First-principles data

DFT (r2SCAN) run on Ge2Rh (Fm-3m) finished: formation energy per atom = -0.29 eV/atom